* 4H-SiC, yttrium-for-silicon substitution (YSi), at a cubic (k) Si lattice site, total spin moment 0 μB in the +1 charge state and 1 μB in the 0 charge state: HSE06 + one-dimensional multiphonon theory (remark: the spin is unsure; may be a broken-symmetry spin state; the carrier changes its orbital on the way; from an extrapolated curve; such values missed their lab check badly, and real capture can be far faster) direct MPE hole capture cross section at 300 K (initial charge 0) 2.3e-15 cm², direct MPE hole capture cross section at 150 K (initial charge 0) 2.5e-15 cm², direct MPE hole capture cross section at 450 K (initial charge 0) 2.1e-15 cm², hole trapping coefficient at 300 K via direct multiphonon emission, trap charge state 0 prior to capture 2.1e-08 cm³/s, activation energy of the hole capture cross section near 300 K for charge state 0 0.00 eV
* β-Ga2O3 [C2/m, No. 12], oxygen-site vacancy paired with a calcium-for-gallium substitution (VO–CaGa), O site with 3 Ga neighbours at a mean 1.91 Å and Ga site with 6 O neighbours at a mean 2.00 Å, magnetic moment 0 μ_B at q = +1 and 1 μ_B at q = 0: DD-r²SCAN + one-dimensional multiphonon theory with HSE06 coupling (remark: one charge is never the lowest (negative U); one vibration describes it poorly; from an extrapolated curve; other routes probably dominate; such values missed their lab check badly, and real capture can be far faster) direct multiphonon electron capture cross-section at 300 K, charge state +1 5.7e-15 cm²
* monoclinic HfO2 [P21/c, No. 14], interstitial nitrogen atom paired with a titanium-for-hafnium substitution (N_{i}–Ti_{Hf}), net spin moment: 0 μB for charge +3, 1 μB for charge +2, metastable defect configuration for charge +2: HSE06 + one-dimensional multiphonon theory (remark: it has rearranged away from the named sites; from an extrapolated curve; other routes probably dominate; depends on where the coupling is taken; such values missed their lab check badly, and real capture can be far faster) direct multiphonon electron capture cross-section at 300 K, charge state +3 6.9e-20 cm², direct multiphonon electron capture cross-section at 150 K, charge state +3 3.2e-20 cm², direct multiphonon electron capture cross-section at 450 K, charge state +3 2.4e-19 cm², C_n (300 K, direct multiphonon capture, defect charge q = +3 before capture) 6.5e-13 cm³/s, local Arrhenius activation energy of the electron-capture cross-section σ_n at about 300 K, trap charge +3 before capture 0.06 eV
* diamond (C), nitrogen-vacancy (NV) center (VC–NC), net spin moment: 2 μB for charge -1, 1 μB for charge -2: DD-r²SCAN + one-dimensional multiphonon theory with HSE06 coupling (remark: from an extrapolated curve; other routes probably dominate; such values missed their lab check badly, and real capture can be far faster) direct multiphonon electron capture cross-section at 300 K, charge state -1 1.6e-20 cm²